DFT results

## amorphous SiO<sub>2</sub> with 4.1×10¹⁴ OH/cm², reaction O-[C4H12NSi]* + Mo(NMe2)4 → O-Mo(NMe2)3* + [C4H12NSi]NMe2 (Mo(NMe2)4 = tetrakis(dimethylamido)molybdenum) at a full inhibitor layer of bis(dimethylamino)dimethylsilane (bound by SiMe2(NMe2)2 + H* → SiC4H12N* + C2H7N; 2.1 per nm²), less one molecule per cell,, A = 1.45 nm², P = 10 Pa
transition-state theory on rev-vdW-DF2//r2SCAN+rVV10 results
remark: not checked against measurements; an unconfirmed saddle; one patch of a glass that a learned potential made; the reference layer relaxed to a lower form; the slab has a lower form; with estimated vibrations
log10 of the net rate per site in s⁻¹, ignoring competing reactions (150 °C): -21.8
log10 of the net rate per site in s⁻¹, ignoring competing reactions (250 °C): -18.3
log10 of the net rate per site in s⁻¹, ignoring competing reactions (350 °C): -16.0

## amorphous HfO2 with 6.7 OH per nm², reaction [C3H3N2]H* + Hf(NMe2)4 → [C3H3N2]Hf(NMe2)3* + HNMe2 (Hf(NMe2)4 = tetrakis(dimethylamido)hafnium) at a full inhibitor layer of imidazole (bound by imidazole + OH* → C3H3N2* + H2O; 3.3 per nm²), 1.19 nm² cell, gas at 10 Pa
transition-state theory on optB88-vdW//r2SCAN+rVV10 results
remark: not checked against measurements; one patch of a glass that a learned potential made; with estimated vibrations
log10 of the net rate per site in s⁻¹, ignoring competing reactions (150 °C): 4.1
log10 of the net rate per site in s⁻¹, ignoring competing reactions (250 °C): 4.1
log10 of the net rate per site in s⁻¹, ignoring competing reactions (350 °C): 4.0

## bare TiN(100), reaction Mo(CO)6 → Mo(CO)5* + CO* at a full inhibitor layer of 3-hexyne (bound by hexyne → C6H9* + ½ H2; 2.8 per nm²), 1.78 nm² cell, gas at 10 Pa
transition-state theory on optB88-vdW//r2SCAN+rVV10 results
remark: not checked against measurements; from a constrained structure, not a true saddle; its electronic state is in doubt; the product can fall back, so it assumes a further step that takes 1 s; with estimated vibrations
log10 of the net rate per site in s⁻¹, ignoring competing reactions (150 °C): -16.5
log10 of the net rate per site in s⁻¹, ignoring competing reactions (250 °C): -16.4
log10 of the net rate per site in s⁻¹, ignoring competing reactions (350 °C): -16.3

## clean copper (111) surface, reaction Hf(OiPr)4 → C12H27HfO4* + H* (by C-H scission; Hf(OiPr)4 = tetraisopropoxohafnium) at a full inhibitor layer of acetic acid (bound by AcOH → C2H3O2* + ½ H2; 6.7 per nm²), A = 1.48 nm², P = 10 Pa
transition-state theory on rev-vdW-DF2//r2SCAN+rVV10 results
remark: not checked against measurements; a product has no bond to the surface, and might desorb; assumes that the H is carried off; the inhibitors move aside, over an unknown barrier; with estimated vibrations
log10 of the net rate per site in s⁻¹, ignoring competing reactions (150 °C): -29.5
log10 of the net rate per site in s⁻¹, ignoring competing reactions (250 °C): -24.6
log10 of the net rate per site in s⁻¹, ignoring competing reactions (350 °C): -21.2

## clean tungsten (110) surface, reaction HfCp(OMe)3 → Hf(C5H5)(OMe)2* + OMe* (HfCp(OMe)3 = (cyclopentadienyl)trimethoxohafnium) at a full inhibitor layer of butanethiol (bound by BuSH → C4H9S* + ½ H2; 6.1 per nm²), less one molecule per cell,, A = 1.48 nm², P = 10 Pa
transition-state theory on r2SCAN+rVV10 results
remark: not checked against measurements; from a constrained structure, not a true saddle; the final products' energy is unknown; the inhibitors move aside, over an unknown barrier; the reference layer relaxed to a lower form; with estimated vibrations
log10 of the net rate per site in s⁻¹, ignoring competing reactions (150 °C): -42.7
log10 of the net rate per site in s⁻¹, ignoring competing reactions (250 °C): -35.7
log10 of the net rate per site in s⁻¹, ignoring competing reactions (350 °C): -31.0